DFT results

When a neutral Y interstitial in Y3Zn2Al3 (space group Cmcm) (48-atom cell, from the pure elements) is calculated with DFT (r2SCAN), the formation energy E_f is 1.98 eV.
When a neutral interstitial H atom in Y2RhPt5 (space group Pbam) (32-atom cell, from the pure elements) is calculated with N12 (remark: doubtful: it includes the strain energy of another functional's geometry), the formation energy E_f is -0.16 eV.
When neutral antisite B on the Ga sublattice in Mo2GaB (space group P6_3/mmc) (32-atom cell, from the pure elements) is calculated with DFT (PBEsol), the formation energy E_f is 1.79 eV.
When a neutral Al self-interstitial in MoAl12 (space group Im-3) (52-atom cell, Mo-rich) is calculated with DFT (r2SCAN) (remark: doubtful), the formation energy E_f is 2.07 eV.
We ran PET-MAD-S 1.6 (machine-learned potential) on a neutral As-site vacancy (site 2 of 2) in In2Al2NAs3 (space group Amm2) (32-atom cell, from the pure elements) and found that its formation energy E_f is 1.51 eV.
We ran r2SCAN+rVV10 on a neutral Ti vacancy in YTiNO2 (space group I212121) (40-atom cell, from the pure elements) and found that its formation energy E_f is 8.67 eV.
When a neutral Cu-site vacancy in YPd8Cu4 (space group C2/m) (26-atom cell, from the pure elements) is calculated with DFT (PBEsol), the formation energy E_f is 1.39 eV.
When a neutral Sr-site vacancy in Sr2CaPd3Sb4 (space group P-4m2) (30-atom cell, from the pure elements) is calculated with r2SCAN+SOC (remark: doubtful: it includes the strain energy of another functional's geometry), the formation energy E_f is 3.47 eV.
When a neutral Ag-site vacancy in BaAg2F8 (space group I422) (33-atom cell, from the pure elements) is calculated with SevenNet-0 (machine-learned potential) (remark: doubtful: it relaxed to a cell whose proportions differ from the given one's by over 8%), the formation energy E_f is 5.68 eV.
When a neutral Hf-site vacancy in Hf2TaNb3C6 (space group P-3m1) (36-atom cell, from the pure elements) is calculated with DFT (r2SCAN), the formation energy E_f is 6.47 eV.
When a neutral Se-site vacancy (3-fold site) in PdV2S2Se4 (space group C2/m) (27-atom cell, from the pure elements) is calculated with r2SCAN+rVV10 (remark: doubtful), the formation energy E_f is 1.67 eV.
When neutral antisite Ge on the Ni sublattice (next to 1 Ge, 4 Ni and 5 Si) in Ni3GeSi2 (space group P2_1/m) (24-atom cell, from the pure elements) is calculated with DFT (PBEsol), the formation energy E_f is 3.60 eV.